Formula; Symmetry; System; Functional; Remark; Result; measured
L-Mg2NF; -; magnesium vacancy defect; r²SCAN with HSE06 band edges; -; emission linewidth at room temperature for electron capture by the -1 charge state 0.64 eV; -
Na2LiN3H6; P4_2/m; lithium vacancy defect; DD-RSH-CAM; further charges may be stable; "(0/−1) level relative to the valence band maximum 2.25 eV; (0/−1) level's depth below the conduction band minimum 3.95 eV"; -
Ag4Mg6Ba; P-6m2; (0001)-oriented surface, Mg3Ag3-terminated, with BaMg3Ag beneath; r2SCAN; -; work function φ 3.79 eV; -
Y2Ba2O5; C2/m; substitutional zirconium on the yttrium site; DD-RSH-CAM; -; "(+1/0) level relative to the valence band maximum 5.68 eV; (+1/0) level's depth below the conduction band minimum 0.04 eV"; -
bixbyite Dy2O3; -; iron interstitial defect; r²SCAN with HSE06 band edges; "further charges may be stable; 4f levels left out"; "(+1/0) level relative to the valence band maximum 4.62 eV; (+1/0) level's depth below the conduction band minimum 0.87 eV; (0/−1) level relative to the valence band maximum 5.03 eV; (0/−1) level's depth below the conduction band minimum 0.46 eV"; -
FeMnCaP2; I-4m2; (001)-oriented surface, terminated by half a layer of Ca, with P beneath; r2SCAN; -; work function φ 1.66 eV; -
KTaP4O13; P2_12_12_1; hydrogen interstitial defect; HSE06; further charges may be stable; "(+1/−1) level relative to the valence band maximum 4.67 eV; (+1/−1) level's depth below the conduction band minimum 0.76 eV"; -
GaN; -; Br migration by the interstitial mechanism, wurtzite, charge +1; r2SCAN; "In r2SCAN a form with the displaced host atom further from the guest, or the host further rearranged, lies up to 0.2 eV below the lowest compact form; this method missed its lab check"; hopping barrier within the (0 0 1) plane 1.14 eV; -
GaPoBr; P2_1/c; -; r²SCAN+rVV10; -; calculated bandgap energy 1.81 eV; -
BiS2; P2_1; (101)-oriented surface, S-terminated, with Bi beneath; r²SCAN+rVV10; -; half the trace of the surface stress tensor (tensile positive) 0.3 N/m; -
YbZnIn; P63/mmc; (0001) surface, ending in half a plane of Yb over ZnIn; r2SCAN; -; work function φ 2.58 eV; -
AlTlSiO4; Pnma; substitutional europium on the thallium site; r²SCAN with HSE06 band edges; further charges may be stable; "unpaired electron number in the q = +2 state 6; unpaired electron number in the q = +1 state 7"; -
GaInO3 II; -; substitutional tin on the indium site; HSE06; -; "(+1/0) level relative to the valence band maximum 3.25 eV; (+1/0) level's depth below the conduction band minimum 0.02 eV"; -
Sc2AsS; R-3m; (0001)-oriented surface, terminated by half a layer of S, with Sc beneath; r2SCAN; -; E_surf 1.31 J/m2; -
fluorite-type CoSi2; -; vacancy-mediated molybdenum diffusion on the cobalt sublattice; r2SCAN; -; "E_mig for 3D diffusion 2.65 eV; highest TS energy among impurity hops 2.33 eV"; -
TiBaO3; C222_1; (001)-oriented surface, terminated by BaO2 (out of BaO3), with Ti beneath, from the bulk band edges; r2SCAN; -; electron affinity (EA) 2.19 eV; TiBaO3 (P4mm): electron affinity = 3.82 eV
Ga2Na8O7; P2_1/c; substitutional fluorine on the oxygen site, on the 4e position, fractional coordinates 0.04, 0.65, 0.61; r²SCAN with HSE06 band edges; further charges may be stable; "unpaired electron number in the q = +1 state 0.00; unpaired electron number in the q = 0 state 1"; -
W2Bi2O9; Pbcn; substitutional tin on the bismuth site, growth conditions giving the lowest defect formation energy; r²SCAN with HSE06 band edges; -; "defect formation energy at the valence band maximum (q = +1) -1.07 eV; defect formation energy at the valence band maximum (q = 0) 1.40 eV; defect formation energy at the valence band maximum (q = -1) 3.61 eV"; -
MgO; Fm-3m; Al on Mg's site next to Al on Mg's site; HSE06; shallow levels aren't counted; stable charge state for all Fermi levels in the gap 2 e; -
Al3Ti; I4/mmm; dilute limit of Sn doping; r2SCAN; it replaces Al; "E_sol at the solubility limit 0.21 eV; change in volume on solute incorporation 6.4 Å³ per solute atom"; -
IrK2F6; P-3m1; (10-10)-oriented surface, KF-terminated, with 2 F beneath; r2SCAN; -; "outward displacement of the outermost F atoms relative to the slab centre -0.03 Å; outward displacement of the outermost K atoms relative to the slab centre -0.26 Å"; -
cubic quadruple perovskite Mn7SrO12; -; neutral manganese vacancy defect, Mn-rich chemical potential, lattice site 8c, frac. coords. [0.25, 0.25, 0.25]; r²SCAN+U; -; energy of formation 5.10 eV; -
RhRuMnTa; F-43m; (100)-oriented surface, RuRh-terminated, with TaMn beneath and, on the other side, TaMn-terminated, with RuRh beneath; r2SCAN; -; "average surface formation energy 2.94 J/m2; average tensile surface stress (τ_11 + τ_22)/2 2.5 N/m"; -
Ti2ZrPb3O9; Cm; zirconium-on-titanium antisite defect, Wyckoff site 2a, (x, y, z) = (0.31, 0, 0.82), atomic chemical potentials minimizing the defect formation energy; r²SCAN with HSE06 band edges; -; "defect formation energy at the valence band maximum (q = +2) 0.69 eV; defect formation energy at the valence band maximum (q = 0) 0.17 eV"; -
vacancy-ordered double perovskite Cs2TeBr6; -; (111)-oriented surface, CsBr3-terminated, with Te beneath; r²SCAN+rVV10; -; "outward displacement of the outermost Br atoms relative to the slab centre 0.01 Å; outward displacement of the outermost Cs atoms relative to the slab centre -0.18 Å"; -
InZnSbF6; P3; -; r²SCAN+rVV10; -; volume 16.1 A^3/atom; -
grossite Al4CaO7; -; substitutional nitrogen on the oxygen site, Wyckoff site 8f, x = 0.19, y = 0.44, z = 0.08; r²SCAN with HSE06 band edges; -; "(0/−1) level relative to the valence band maximum 2.37 eV; (0/−1) level's depth below the conduction band minimum 3.46 eV"; -
CuBSe2; Pna2_1; substitutional magnesium on the copper site; r²SCAN with HSE06 band edges; -; "zero-phonon transition energy for hole capture by the q = -1 defect 1.64 eV; reorganization energy for hole capture by the q = -1 defect 0.32 eV; average phonon energy for hole capture in charge state -1 32 meV; classical hole capture barrier from the configuration coordinate diagram (initial charge -1) 1.36 eV; peak emission energy E_em for hole capture at charge -1 (if radiative) 1.32 eV; emission FWHM at room temperature for hole capture in charge state -1 0.32 eV"; -
ordered Ba0.5Sr0.5Nb2O6; P4/mmm; (001)-oriented surface, terminated by half a layer of BaO2, with Nb2O4 beneath; r2SCAN; -; "outward displacement of the outermost Ba atoms relative to the slab centre 0.10 Å; outward displacement of the outermost O atoms relative to the slab centre 0.01 Å"; -
Zr3GeO8; I-42m; oxygen vacancy defect, Wyckoff site 8i, x = 0.21, y = 0.21, z = 0.41; HSE06; further charges may be stable; "(+2/0) level relative to the valence band maximum 3.02 eV; (+2/0) level's depth below the conduction band minimum 2.71 eV; (0/−1) level relative to the valence band maximum 5.21 eV; (0/−1) level's depth below the conduction band minimum 0.51 eV; (−1/−2) level relative to the valence band maximum 5.68 eV; (−1/−2) level's depth below the conduction band minimum 0.05 eV"; -
cristobalite-like GeSe2; I-42d; substitutional antimony on the germanium site; HSE06; further charges may be stable; "(+1/−1) level relative to the valence band maximum 1.26 eV; (+1/−1) level's depth below the conduction band minimum 1.21 eV"; -
Mg0.631Sn0.369O; Fm-3m; randomly mixed alloy; r2SCAN; "The cell didn't keep the structure that is given, since its atoms moved up to 1.9 Å from their sites and it was strained by 4%, so its values are those of a distorted form; The semilocal gap was 0.11 eV narrower at other k-points than at the end members' valleys, so the gap is too wide by about that"; ΔH_f -2.13 eV/atom; -